Crystal  Symmetry  Method  Remark  net magnetization [μB/atom]
tetragonal Na5VO4(SO4)  P-42m  r2SCAN meta-GGA  -  0.00
monoclinic mercury(II) chromate  P21/c  r²SCAN+rVV10  -  0.00
rhombohedral ordered Ta0.5Nb0.5C  R-3m  r2SCAN meta-GGA  -  0.00
monoclinic CsCdAlSe3  C2  r2SCAN meta-GGA  -  0.00
ThNi3Pt2  Amm2  r2SCAN meta-GGA  -  0.24
monoclinic Pb3Cr2O8  C2/c  r²SCAN+U  -  0.15
K2LiAlP2  Ibam  HSEsol  -  0.00
MnRuSn4  I422  r2SCAN meta-GGA  the magnetic order is undecided  0.00
monoclinic BaBeSi2Te6  C2  HSEsol  -  0.00
BaLuO(BO3)  P-6  r2SCAN meta-GGA  -  0.00
KZnP  P63/mmc  r²SCAN+rVV10  -  0.00
Ba3Ca3TlBi2  P-62m  r²SCAN+rVV10  -  0.11
hexagonal caesium thorate  P63/mcm  r²SCAN+rVV10  -  0.00
monoclinic Na2AgCoF6  P21/c  r2SCAN meta-GGA  -  0.00
Pr2NiFeO6  P21/c  r²SCAN+U  4f moments left out  0.60
orthorhombic CrFeAlB2  Cmcm  r2SCAN meta-GGA  the magnetic order is undecided  0.20
monoclinic Na3Mn4O8  C2/m  DFT (PBE)  -  0.07
trigonal CaZn2P2  P-3m1  LAK  -  0.00
tetragonal Cs4TiTe4  P42/nmc  DFT (PBE)  -  0.00
cubic K2AuI  Fm-3m  r²SCAN+rVV10  -  0.00
AgBaN  P42/mmc  HSE06 hybrid DFT  -  0.00
trigonal Rb2CrF6  P-3m1  r²SCAN+rVV10  the magnetic order is undecided  0.22
tetragonal lithium metaphosphate  I-42d  r2SCAN meta-GGA  -  0.00
cubic LuHfReNi  F-43m  r2SCAN meta-GGA  -  0.06
Lu7Ru2Te2  Imm2  r2SCAN meta-GGA  -  0.10
orthorhombic FeTiF7  Imma  r²SCAN+U  -  0.00
trigonal Na2TcI6  P-31m  r²SCAN+rVV10  -  0.00
orthorhombic Ca3Au2In  Cmmm  r2SCAN meta-GGA  -  0.00
monoclinic lithium manganese dioxide  Cm  r²SCAN+U+rVV10  -  0.00
monoclinic CaFeAs2  P21/m  r2SCAN meta-GGA  -  0.00
hexagonal La2NiBeI  P-6m2  r²SCAN+rVV10  -  0.02
orthorhombic CsFePdF6  Imma  r²SCAN+rVV10  -  0.33